First-principles data

α-cristobalite SiO2(101) with 4.9 single silanols per nm², reaction O-In(acac)2* + H2O → O-In(OH)(acac)* + Hacac (co-reactant's ligand exchange; following O-H* + In(acac)3 → O-In(acac)2* + Hacac; the grafted In is bonded to one O and one OH of the surface), 1.63 nm² cell / HSE06-D3(BJ)//r2SCAN+rVV10 / calculated thin-slab band gap including surface states before the reaction: 4.53 eV / energy of the slab's highest occupied state with respect to vacuum prior to reaction: -6.59 eV / pre-reaction slab LUMO (vs. vacuum): -2.06 eV / calculated thin-slab band gap including surface states at the transition state: 3.62 eV / calculated HOMO–LUMO gap of the thin slab after reaction (including surface states, any gaseous by-product removed): 4.63 eV / slab HOMO energy vs. vacuum after reaction (any gas-phase product removed): -6.93 eV
hydroxylated α-Al2O3(0001), with 15.3 bridging OH per nm², reaction O-H* + SnMe(NMe2)3 → O-SnMe(NMe2)2* + HNMe2 (first ligand exchange), 1.37 nm² cell / HSE06-D3(BJ)//r2SCAN+rVV10 (remark: other bonds change too) / calculated HOMO–LUMO gap of the thin slab after reaction (including surface states, any gaseous by-product removed): 4.75 eV / slab HOMO energy vs. vacuum after reaction (any gas-phase product removed): -5.50 eV / lowest unoccupied energy level of the product slab with respect to vacuum, without any gaseous by-product: -0.75 eV
Ge(100)-(2×1), with one H on each dimer atom, etch step (*Ge)2(*GeH)GeH + HBr(g) → (*Ge)(*GeH)GeHBr + *GeH (HBr breaking the Ge-Ge back bond), 1.28 nm² cell / HSE06-D3(BJ)//r2SCAN+rVV10 (remark: its k-points omit Γ, so the gap may be too wide) / calculated band gap of the thin slab before the reaction step, including surface states: 1.75 eV / energy of the highest occupied state of the initial slab, referenced to vacuum: -5.11 eV / E_LUMO (slab, before reaction, vs. vacuum): -3.36 eV / calculated HOMO–LUMO gap of the thin slab after the step (including surface states, any gaseous product removed): 1.79 eV / highest occupied energy level of the slab relative to vacuum after the reaction step and removal of any gaseous product: -5.44 eV / vacuum-aligned lowest unoccupied level of the product slab, free of gaseous products: -3.65 eV
bare Si0.5Ge0.5(100), with buckled dimers (p(2×2)), etch step SF4(g) → F (on 1 Si) + SF3 (on 1 Ge) (SF4 breaking its S-F bond), 1.22 nm² cell / HSE06-D3(BJ)//r2SCAN+rVV10 (remark: its k-points omit Γ, so the gap may be too wide; one random arrangement of the alloy) / calculated band gap of the thin slab before the reaction step, including surface states: 0.92 eV / energy of the highest occupied state of the initial slab, referenced to vacuum: -5.43 eV / E_LUMO (slab, before reaction, vs. vacuum): -4.51 eV / calculated E_g of the thin slab with adsorbed products, surface states included: 1.07 eV
a-Si₃N₄ (4.3 F nm⁻², 4.3 NH nm⁻²), etch step (*N)SiF3 + ClF3(g) → *N(ClF2) + SiF4(g) (ClF3 breaking the last Si-N back bond; once the site has reacted with 2 HF), initial d(Si-F) = 1.57, 1.58, 1.58 Å and d(Si-N) = 1.67 Å at the reacting Si, 1.67 Å bond broken, cell area 1.16 nm² / HSE06-D3(BJ)//r2SCAN+rVV10 (remark: one patch of a glass that a learned potential made; one site of one small amorphous model; the surface is metastable, as it has a lower form) / calculated band gap of the thin slab before the reaction step, including surface states: 5.07 eV / energy of the highest occupied state of the initial slab, referenced to vacuum: -6.88 eV / E_LUMO (slab, before reaction, vs. vacuum): -1.81 eV